According to DFT-LDA, the neutral N vacancy (V_N) in Hf4CNS2 in #164 (supercell size: 32 atoms) has a mean density of states in a window of roughly ±0.4 eV centred on E_F of 0.351 states/eV per atom. At the HSEsol level, the BeNaAs(11-20) surface in #194 (thickness t = 3.8 Å) shows an E_vac − E_VBM of 4.65 eV. According to DFT-LDA, the cubic CdS(110) surface in #216 (thickness t = 4.2 Å) has a γ_surf of 0.52 J m-2. At the DFT (PBEsol) level, the NiPtSi2(010) surface in #31 (thickness t = 10.8 Å) (remark: doubtful: it includes the strain energy of another functional's geometry) shows a γ_surf of 2.05 J m-2. In experiments on undoped SiO2 (amorphous, fused silica), the band gap is 9.0 eV (298 K). According to HSE06@PBE, a neutral O interstitial in α-cristobalite SiO2 in P41212 (24-atom cell) has a calculated maximum bandgap in the neighbourhood of the Fermi energy of 6.901 eV and a calculated HOMO-LUMO energy gap ΔE_HL of 6.901 eV. According to DFT (PBEsol), the Cu4Co(100) surface in #12 (thickness t = 11.0 Å) has a net magnetic moment μ of 0.29 μB/atom. When Si3N4 (amorphous) is measured, the electron affinity is 2.1 eV. At the PBE0@PBE level, the β-Si3N4(0001) surface in #176 (thickness t = 5.8 Å) shows an EA of 3.00 eV. At the DFT (r2SCAN) level, Cl on the O site (Cl_O) in MgNa2C2O6 in #148 (site fraction 1/24) shows a total spin magnetic moment of the cell of 1 μB and a maximum local spin moment of 0.180 μB. According to MACE-MPA-0 (machine-learned potential), Cu4SeSO10 in #8 has a formation energy of -0.90 eV atom⁻¹. According to DFT (PBEsol), Te on the Sb site (Te_Sb) (site 3 of 3) in ordered AlP0.25Sb0.75 in #8 (8.33% Te doping) has a calculated maximum bandgap in the neighbourhood of the Fermi energy of 0.336 eV and a calculated HOMO-LUMO energy gap ΔE_HL of 0.000 eV. According to DFT (r2SCAN), ZrGe in #225 (remark: doubtful: it includes the strain energy of another functional's geometry) has a formation energy of -0.86 eV atom⁻¹. Experiment gives CoSi (P213) a formation enthalpy of -24 kcal/mol (FeSi type). At the DFT (PBEsol) level, B20 CoSi shows a formation energy of -0.74 eV atom⁻¹. According to SevenNet-l3i5 (machine-learned potential), the CoNiSi4(11-20) surface in #166 (thickness t = 7.6 Å) has a γ_surf of 1.42 J m-2. At the DFT (PBEsol) level, HfWN2 in P-6m2 shows a bulk elastic modulus of 326 GPa. According to HSE06@PBE, a two-dimensional (2D) nanosheet of MoSeTe in #160 (layer count 3) (remark: doubtful) has an EA of 5.00 eV. At the DFT (r2SCAN) level, Ga on the Si site (Ga_Si) in A15 Mo3Si in #223 (site fraction 1/8) shows a ΔE_sub of 0.46 eV. According to r²SCAN+D4, a two-dimensional (2D) nanosheet of ordered In0.5Ga0.5Se in #164 (layer count 2) has an E_vac − E_VBM of 5.76 eV. At the PBE+D3(BJ) level, Sn on the In site (Sn_In) in Ga3InSe3S in #156 (site fraction 1/4) shows a ΔE_sub of 0.98 eV. According to DFT (r2SCAN), Ga2In4P3As3 in #8 has a formation energy of -0.40 eV atom⁻¹. According to DFT (PBE), WSrO4 in #141 has a unit-cell edge length a of 7.771 Å and a unit-cell parameter c of 6.926 Å. At the PBE0@PBE level, the (11-20) surface of GaAl2PAs2 in P3m1 (4.0 Å film) shows an EA of 3.09 eV. Measurements on SiC (4H, P63mc) find an electron affinity of 3.17 eV. At the r²SCAN+rVV10 level, the SiC(100) surface in #51 (thickness t = 9.0 Å) shows an EA of 4.15 eV. At the DFT (PBE) level, PtCoTi2Si2 in #11 shows a mean density of states in a window of roughly ±0.4 eV centred on E_F of 0.651 states/eV per atom. According to PBEsol+D3, the Cu4OSe(110) surface in #215 (thickness t = 6.6 Å) has a calculated direct band gap of 0.907 eV.